DFT results

La5AgIn4 (P4/mmm), (101) surface, 10.9 Å film
functional: r2SCAN+SOC
electron work function: 3.60 eV